Calculated properties

DFT-PBE predicts that rhombohedral AgPd3Zn4 [R-3m, #166] (at 4 gigapascals) has a DOS within ~0.2 eV of EF of 0.365 states/eV per atom.

DFT-PBE predicts that monoclinic FeCo2S4 [C2/m, #12] has a DOS within ~0.2 eV of EF of 0.423 states/eV per atom and a maximum atom-resolved spin moment of 1.656 Bohr magnetons.

DFT-r2SCAN gives trigonal AgInAu2Sn [P3m1, #156] (at 4 gigapascals) a DOS within ~0.2 eV of EF of 0.296 states/eV per atom.

r2SCAN+rVV10 predicts that 1T'-TaTe2 [C2/m, #12] (biaxially strained by +2.4% in the (001) plane) has a DOS within ~0.2 eV of EF of 0.379 states/eV per atom.

DFT (LDA) predicts that Ti3IrSi4 [Pm] has a DOS within ~0.2 eV of EF of 0.556 states/eV per atom.

DFT (LDA) gives tetragonal KLaTa2O6 [P4/mmm, #123] a DOS within ~0.2 eV of EF of 0.272 states/eV per atom.

DFT-PBEsol predicts that orthorhombic ZrSi3C2Ge2 [Cmm2, #35] (at 5 gigapascals) has a DOS within ~0.2 eV of EF of 0.234 states/eV per atom.

SCAN gives L12 Ni3Fe a DOS within ~0.2 eV of EF of 0.577 states/eV per atom, a spin polarization near the Fermi level of -55.19 % and a maximum atom-resolved spin moment of 3.160 Bohr magnetons. As measured, Ni3Fe (Pm-3m) has an ordered moment of 3.1 μB (single crystal, for Fe, 300 K, atomically ordered, neutron scattering).

DFT-PBEsol gives tetragonal Ca2NbSnO6 [P4/mmm, #123] (in the Pb2NbSnO6 lattice) a DOS within ~0.2 eV of EF of 0.303 states/eV per atom.

LAK predicts that rhombohedral In2TeP [R-3m, #166] has a DOS within ~0.2 eV of EF of 0.203 states/eV per atom and a ⟨vF⟩ of 11.72 10⁵ m/s.

DFT (LDA) gives TiWC2 [R-3m] (on the lattice of ZrWC2) a DOS within ~0.2 eV of EF of 0.366 states/eV per atom and a ⟨vF⟩ of 5.229 10⁵ m/s.

DFT-PBEsol gives LaCu2PS2 [I4/mmm] a DOS within ~0.2 eV of EF of 1.312 states/eV per atom.

DFT-PBEsol predicts that Cu2CdSiO4 [P-3m1] (on the lattice of Cu2ZnSiO4) has a DOS within ~0.2 eV of EF of 0.324 states/eV per atom.

DFT (LDA) predicts that Sc2Al2C2Si [R3m] has a DOS within ~0.2 eV of EF of 0.546 states/eV per atom.

DFT-PBEsol gives orthorhombic TaTiW2 [Pmmm, #47] a DOS within ~0.2 eV of EF of 1.218 states/eV per atom, a ⟨vF⟩ of 4.526 10⁵ m/s, a Hill-averaged shear modulus GH of 70.48 GPa, an E_Hill of 192.8 GPa, a polycrystalline Poisson's ratio ν (Hill average) of 0.368 and a longitudinal sound velocity vl (polycrystalline) of 4.684 km s⁻¹.

WC gives trigonal ZrPtSe4 [P-3m1, #164] (biaxially strained by +1.6% in the (0001) plane) a DOS within ~0.2 eV of EF of 0.184 states/eV per atom.

DFT-PBE gives TaN [P63mc] (at 8 GPa) a DOS within ~0.2 eV of EF of 0.203 states/eV per atom.

DFT-PBE gives Sn3Ge2Si [P3m1] a DOS within ~0.2 eV of EF of 0.144 states/eV per atom.

DFT (LDA) gives NaCl-type YSb a DOS within ~0.2 eV of EF of 0.147 states/eV per atom, a Hill-averaged shear modulus GH of 41.14 GPa, an E_Hill of 103.7 GPa, an elastic stiffness constant C11 of 180.2 GPa, an elastic stiffness constant C12 of 18.07 GPa and an elastic stiffness constant C44 of 25.16 GPa.

DFT-PBE gives orthorhombic Ta2AsP [Imm2, #44] (uniaxial strain ∥ [100]: +1.5%) (remark: doubtful) a DOS within ~0.2 eV of EF of 0.137 states/eV per atom.

rev-vdW-DF2 predicts that Au4N3Br2Cl [C2] (+3% uniaxial strain along [100]) (remark: doubtful) has a DOS within ~0.2 eV of EF of 0.274 states/eV per atom.

DFT-PBE gives tetragonal CuGaBTe4 [I-4, #82] a DOS within ~0.2 eV of EF of 0.395 states/eV per atom.

DFT-PBE predicts that cubic PbCNi3 [Pm-3m, #221] (in the MgCNi3 lattice) has a DOS within ~0.2 eV of EF of 0.589 states/eV per atom, a Hill-averaged shear modulus GH of 65.50 GPa, an E_Hill of 181.3 GPa, an elastic stiffness constant C11 of 407.5 GPa, an elastic stiffness constant C12 of 187.9 GPa and an elastic stiffness constant C44 of 45.72 GPa.

PW91 gives tetragonal LuYTi2O6 [P4/mmm, #123] (in the LuYAl2O6 lattice) a DOS within ~0.2 eV of EF of 0.318 states/eV per atom.